First-principles data

We ran HSE06 on Zr$_{2}$Rh$_{2}$GaAl intermetallic (P$\bar{6}$m2, hexagonal) and found that its mean atomic volume is 16 Å3/atom.
When γ-MoC (uniaxially strained by -1% along [1$\bar{1}$00]) is calculated with r2SCAN, the mean atomic volume is 10 Å3/atom.